When V_O–N complex near the a-HfO$_{2}$/a-InGa$_{3}$Zn$_{2}$O$_{8}$ interface (1.0 angstroms inside the HfO$_{2}$ (amorphous) from interface 1) is calculated with r2SCAN meta-GGA (remark: one site in one model; shallow levels aren't counted; the defect moves or rebonds away from this site; includes a wider rearrangement of the stack; a more oxidized form may be more stable), the energetically favored charge state with the Fermi level at the top of the valence band of amorphous InGa$_{3}$Zn$_{2}$O$_{8}$ is 5 e.
We ran HSE06 hybrid DFT on substitutional nitrogen (N_O) near the interface in an amorphous Al$_{2}$O$_{3}$-on-InGa$_{3}$Zn$_{2}$O$_{8}$ stack, both layers amorphous (d = 1.2 Å from interface 1 into a-Al$_{2}$O$_{3}$, first shell 2 Al / 1 Ga) (remark: one site in one model; shallow levels aren't counted; includes a wider rearrangement of the stack; a more oxidized form may be more stable; a charge that is stable in HSE06 wasn't tried in r2SCAN) and found that its energetically favored charge state with the Fermi level at the top of the valence band of amorphous InGa$_{3}$Zn$_{2}$O$_{8}$ is 5 e and its equilibrium defect charge in the n-type limit, E$_{F}$ = E$_{C}$ of amorphous InGa$_{3}$Zn$_{2}$O$_{8}$ is -1 e.